Q: What does GGA-PBE give for CsPt2Se3 in R-3m?
A: The mass density is 7.01 g/cm³, the energy above the lowest-energy combination of other phases is -35 meV atom⁻¹ and the atomisation energy per atom is 3.95 eV per atom.

Q: What does r2SCAN+D4 give for PBr5 in P-43m?
A: The mass density is 3.25 g/cm³ and the energy above the lowest-energy combination of other phases is -36 meV atom⁻¹.
In the lab, PBr5 (Pbcm) shows a density of 3.5 g/cm³.